Calculated properties

Within PBE+U, Pb2V6ZrO18 [#1] is found to have a lattice constant a of 6.880 Å, a lattice constant b of 6.884 Å and a lattice constant c of 7.087 Å.

Cr2WTi2B5 [#166] was studied in DFT (PBE), where its largest spin moment on one atom equals 0.090 μB.